[HISS] Hf4ZrC5 (I4/m), (100) surface, 14.6 Å film: mean density of states in a window of roughly ±0.2 eV centred on EF = 0.068 states/eV per atom
[HSE06] CaSc₄Pd₅, (110)-oriented slab, slab thickness of about 9 Å, indexed in the ordered cell, Ca atoms nearest the surface replaced with Ba: calculated bandgap energy = 0.00 eV
[LDA] SrFeB (P4/nmm): mean density of states in a window of roughly ±0.4 eV centred on EF = 0.892 states/eV per atom, spin polarization near the Fermi level = -23.30 %, maximum atom-resolved spin moment = 0.614 μB
[HSE06] Mg2Rh3In (P4/mmm), (110) surface, 4.4 Å film: electron work function = 4.05 eV